V3Fe3Si2 in R32 by r2SCAN => highest magnetic moment on any atom 1.95 Bohr magnetons, μ0M 0.00 T, magnitude of the spin polarisation of the Fermi-level density of states 0.00 %, energy change from FM to the most stable non-FM ordering -8 meV per magnetic atom